First-principles data

Calculations on chalcopyrite BeP2Sn (temperature: 300, grain: 20) with r²SCAN yield a highest principal lattice thermal conductivity (LTC) at room temperature from an r2SCAN phonon BTE calculation of 36.95 W/mK, an average lattice thermal conductivity κL at room temperature without isotope scattering (Boltzmann transport equation, r2SCAN) of 42.16 W/mK, a four-phonon scattering rate of heat-carrying phonons normalized to their total rate at room temperature (Boltzmann equation, r2SCAN functional) of 6.6 %, a Λ50 at room temperature (phonon BTE, r2SCAN) of 432.5 nm, a BTE-calculated LTC along the a axis at room temperature using r2SCAN of 36.95 W/mK and a κph(300 K) parallel to b from the Peierls–Boltzmann equation at the r²SCAN level of 36.95 W/mK. With r²SCAN, we obtain for MnO3Ra (space group P6_3/mmc) (temperature: 300) (remark: without scattering by spins) a highest principal lattice thermal conductivity (LTC) at room temperature from an r2SCAN phonon BTE calculation of 46.92 W/mK, an average lattice thermal conductivity κL at room temperature without isotope scattering (Boltzmann transport equation, r2SCAN) of 17.79 W/mK, a BTE-calculated LTC along the a axis at room temperature using r2SCAN of 3.15 W/mK, a κph(300 K) parallel to b from the Peierls–Boltzmann equation at the r²SCAN level of 3.15 W/mK and a c-axis lattice thermal conductivity at room temperature from the Boltzmann transport equation with r2SCAN of 46.92 W/mK. With r2SCAN+rVV10, we obtain for BeMgS2 (space group Pna2_1) (temperature: 300) a highest principal lattice thermal conductivity (LTC) at room temperature from an r2SCAN phonon BTE calculation of 20.65 W/mK, an average lattice thermal conductivity κL at room temperature without isotope scattering (Boltzmann transport equation, r2SCAN) of 19.38 W/mK, a four-phonon scattering rate of heat-carrying phonons normalized to their total rate at room temperature (Boltzmann equation, r2SCAN functional) of 5.9 %, a Λ50 at room temperature (phonon BTE, r2SCAN) of 108.8 nm, a BTE-calculated LTC along the a axis at room temperature using r2SCAN of 18.09 W/mK and a κph(300 K) parallel to b from the Peierls–Boltzmann equation at the r²SCAN level of 20.65 W/mK. With r2SCAN+rVV10, we obtain for ordered Cd0.5Zn0.5Sb2 (space group P2_12_12_1) a highest principal lattice thermal conductivity (LTC) at room temperature from an r2SCAN phonon BTE calculation of 3.52 W/mK.